DFT results

## free-standing (110) slab of tetragonal (P42/nmc) ZrO2 with 8 cation layers, indexed on a 3.6 × 3.6 × 5.2 Å cell, in-plane lattice relaxed, with areas as cut, bare
HSE06 on r²SCAN+rVV10 geometries results
remark: not checked against measurements; the k-mesh can miss a band edge
electron affinity (from the bulk band edge, mean of both faces): 3.24 eV

## isolated slab with 6 metal-atom layers built from bulk P21/c HfO2 in the (001) orientation, with 2 H2O taken up on each face per 26 Å² cell
HSE06 on r²SCAN+rVV10 geometries results
remark: not checked against measurements; sensitive to the arrangement of H; the k-mesh can miss a band edge
electron affinity (from the bulk band edge, mean of both faces): 1.33 eV

## a free-standing (10-10) film of 6 cation layers cut from wurtzite (P63mc) AlN, 2×1 cell, with 4 H2O taken up on each face per 31 Å² cell
one-shot HSE06 on r²SCAN+rVV10 orbitals and geometries results
remark: not checked against measurements; sensitive to the arrangement of H; the k-mesh can miss a band edge
electron affinity (from the bulk band edge, mean of both faces): 2.00 eV

## a free-standing (111) film of 2 cation layers cut from monoclinic (P21/c) Hf0.5Zr0.5O2, Hf and Zr in alternate planes, with 4 × (O replaced by 2 F) on each face per 49 Å² cell
one-shot HSE06 on r²SCAN+rVV10 orbitals and geometries results
remark: not checked against measurements; it may have no barrier to the lower form; only metastable; the k-mesh can miss a band edge
electron affinity (from the bulk band edge, face with the higher vacuum level): 5.39 eV
electron affinity (from the bulk band edge, face with the lower vacuum level): 5.35 eV

## substrate-free ultrathin film of anatase-type TiO2 (parent space group I41/amd, (101) orientation, 4 cation layers), 2×1 cell, with 5 H2O taken up on each face per 39 Å² cell
one-shot HSE06 on r²SCAN+rVV10 orbitals and geometries results
remark: not checked against measurements; some molecules are loosely bound and turn easily; sensitive to the arrangement of H; one-shot gaps come out too wide in this compound; the k-mesh can miss a band edge
electron affinity (from the bulk band edge, mean of both faces): 3.59 eV

## freestanding (10-10)-oriented film of wurtzite GaN (P63mc, 6 cation layers thick), 2×1 cell, with 3 H2O taken up on each face per 33 Å² cell
r²SCAN+rVV10 results
remark: not checked against measurements; some molecules are loosely bound and turn easily; sensitive to the arrangement of H; the k-mesh can miss a band edge
electron affinity (from the bulk band edge, mean of both faces): 4.05 eV

## 6-cation-layer rutile (P42/mnm) SnO2(101) slab in vacuum, with 1 × (3 O replaced by 2 N) on each face per 27 Å² cell
one-shot HSE06 on r²SCAN+rVV10 orbitals and geometries results
remark: not checked against measurements; a one-shot gap may be too wide; the k-mesh can miss a band edge
electron affinity (from the bulk band edge, mean of both faces): 5.15 eV

## a free-standing (110) film of 10 cation layers cut from rock salt (Fm-3m) MgO, 2×2 cell, with 2 NH3 taken up on each face per 50 Å² cell
r²SCAN+rVV10 results
remark: not checked against measurements; sensitive to the arrangement of H; the k-mesh can miss a band edge
electron affinity (from the bulk band edge, mean of both faces): 0.02 eV